Compound  System  Theory  Remark  Result
bare diamond(100), with symmetric dimers (2×1)  surface C atom (bonded to 4 C; 1.5 Å below the surface's top heavy atom; one of 8 alike)  r2SCAN+rVV10  -  smallest bonded C–C distance 1.56 Å; C-C bond length (max) 1.57 Å
rutile TiO2 with 4 Ti replaced by Hf in a supercell of 8 formula units  one special quasirandom structure, stress-free, Cm, axes referred to ideal rutile with a ≤ b, single-domain state at 0 K, strain held fixed  r2SCAN+rVV10 with PBEsol's Born charges and ε∞  this method missed its lab check; the cell is polar, so this may be a frozen ferroelectric's response; undoped rutile TiO2 comes out much too soft  smallest principal value of the zero-frequency dielectric tensor 35.3; intermediate principal value of the static permittivity tensor 68.1; static relative permittivity ε_r (maximum principal value) 102
threefold-coordinated Si atom bonded to two Si and one O, close to the interface of HfO2/SiO2 on Si(001)  0.6 Å into the Si from interface 1, the upper (001) face of Si against SiO2, total charge 0, reaction: Si-H + NH3 → Si-NH2 + H2  HISS + transition-state theory with a kT/h prefactor  one path at one site in one model; not checked against measurements  log10 of the zero-point-energy-corrected forward reaction frequency in Hz (s⁻¹) at 125 °C -7.8; log10 of the zero-point-energy-corrected forward reaction frequency in Hz (s⁻¹) at 400 °C 0.9; log10 of the reverse-reaction rate per second with zero-point vibrational energy correction, 125 °C -9.4; log10 of the reverse-reaction rate per second with zero-point vibrational energy correction, 400 °C 0.0
the reaction (Cp)* → CHCHCHCHCH* on Rh(111)  -  RPBE//rev-vdW-DF2  not checked against measurements  ΔE_r (each adsorbed species calculated separately) 0.47 eV
nitrogen interstitial in an molybdenum(110)/amorphous Al2O3/molybdenum(110) stack  1.3 Å from the outermost atomic plane of the electrode at interface 1, 8.9×10¹³ cm⁻²  PBEsol  one site in one model; not checked against measurements  formation energy with E_F at the electrode Fermi level, relative to N2 molecules -1.80 eV
reaction AlH(acac)* → Al(acac)* + H* on Ru(0001)  acac: acetylacetonate  optB88-vdW//rev-vdW-DF2  this method puts whole depositions too far uphill  ΔE_r (each adsorbed species calculated separately) -0.03 eV
amorphous InGaZnO4 (cooled at 270 K/ps)  O atom (bonded to 2 Ga and 2 Zn; 2.38 Å from the defect) at an O vacancy holding two H (charge 0; as two H on metals; the missing O was bonded to 2 In and 2 Zn; nearest metals Zn at 1.8 Å, Zn at 2.0 Å, In at 2.2 Å, Ga at 3.4 Å and Ga at 3.5 Å)  HSE06 on r2SCAN geometries  such values missed their lab check; a learned potential made the glass; includes a lasting rearrangement of the glass  ¹⁷O quadrupole coupling C_Q (eQV_zz/h) 4.03 MHz
Janus WSSe (Se-W-S from bottom to top) on monolayer WSe2 with AbA BaB stacking  stacking written from the bottom layer up, anion sites capitalized, lattice mismatch fully accommodated by strain  LDA  not checked against measurements  interlayer spacing d (between the facing atomic planes) 3.075 Å; electrostatic potential jump from the vacuum below to the vacuum above -687.3 mV; interlayer shear mode (SM) frequency for rigid layers 18.7 1/cm; out-of-plane rigid-layer mode frequency 28.4 1/cm